First-principles data

Compound	Symmetry	System	Functional	Remark	Result
AgBiCl4 (silver bismuth chloride)	P2/c	(010) surface	DFT (r2SCAN)	-	specific surface energy 0.2 J m⁻²
Mg2CdZn2Se5 (magnesium cadmium zinc selenide)	Imm2	-	DFT (r2SCAN)	-	cell volume per atom 25 A^3/atom
CuGa3As2Te2(001) slab	P-4m2	-	r2SCAN+rVV10	-	electron affinity χ from a semilocal functional 3.93 eV; ionisation potential from a semi-local functional 4.48 eV
FeBe16Sn7Ge8As32	P-4	-	hybrid DFT (HSE06)	-	calculated band gap Eg 0.0 eV
Hf2Mn3Ni intermetallic	R-3m	(01-12) surface	DFT (r2SCAN)	-	specific surface energy 2.2 J m⁻²
MnSb2O4	P42/mbc	-	DFT (r2SCAN)	-	net magnetic moment μ 0.0 μ_B/atom
AgC2N3 (silver(I) dicyanamide)	P3121	(11-22) surface	r2SCAN+rVV10	-	specific surface energy 0.3 J m⁻²
CuGeAsS(11-20) slab	R3m	-	DFT (r2SCAN)	on (11−20), next to As and Ge	dissociative adsorption barrier of gas-phase H2 (r2SCAN) 0.533 eV; final-state energy for H2 dissociation onto adjacent sites (r2SCAN) -0.68 eV; r2SCAN TS energy for H2 dissociation relative to the gas-phase molecule and clean surface 0.53 eV